First-principles data

hexagonal silicon carbide (SiC) in No. 186, carbon vacancy in the carbon core of the 30° basal Shockley partial dislocation, 4H polytype, Burgers vector 1/3⟨1-100⟩, line along ⟨11-20⟩, glide plane (0001), core structure: glide set, with its core atoms paired along the line, one defect per 12.3 Å of line by HSE06 on r2SCAN geometries (remark: not checked against measurements) => most stable charge state (at the core, Fermi level at mid-gap) 0.00 e, most stable charge state (in the bulk, Fermi level at mid-gap) 2 e, transition level above the bulk valence band (+1/0, at the core) 1.26 eV, transition level above the bulk valence band (+2/+1, in the bulk) 1.67 eV, transition level above the bulk valence band (+1/0, in the bulk) 1.73 eV, transition level above the bulk valence band (0/-1, in the bulk) 2.73 eV
an extra Ru atom in amorphous SiBCN with 8% H, Fermi level at mid-gap by DD-PBE0 on r2SCAN geometries (remark: not checked against measurements; the glass is a bond-switching model; the guest binds to a flaw of the glass in some cells) => most stable charge state 0.00 e
additional In atom in porous low-k organosilicate (SiCOH) containing two CH3 groups for every three Si, Fermi level at mid-gap by HSE06 on r2SCAN geometries (remark: not checked against measurements; the glass is a bond-switching model) => most stable charge state 1 e
interstitial Ca atom in hydrogenated amorphous carbon (a-C:H) containing 36 at.% H, Fermi level at mid-gap by HSE06 on r2SCAN geometries (remark: not checked against measurements; the glass is a bond-switching model; charge or spin leaves the guest in some cells) => most stable charge state 1 e